First-principles data

At the DFT-HSE06 level, Ba2MnTe3 (space group Pnma) shows a theoretical min. direct gap of 2.06 eV and a theoretical electronic band gap E_g with SOC included of 1.89 eV.

At the DFT-HSE06 level, Tl4SiS4 (space group Cc) shows a theoretical min. direct gap of 2.70 eV.

According to r2SCAN+rVV10, SrCaMgAs2 (space group Cmc2_1) has a theoretical min. direct gap of 1.56 eV.

According to DFT-HSE06, Li2Ti4O9 (space group P-3c1) has a theoretical min. direct gap of 4.77 eV, a mass per unit volume of 3.87 g cm⁻³ and a ΔE vs. competing phases of 14 meV/atom.